As substituting for Si at the Σ5 (001) twist grain boundary in diamond-cubic Si, substituting for Si on the boundary plane, charge +1, one solute atom per 1.48 nm² | DFT (r2SCAN) (remark: not checked against measurements; no finite-size charge correction) | dopant or impurity segregation energy, bulk Si substitutional site as zero (negative if trapped) -0.17 eV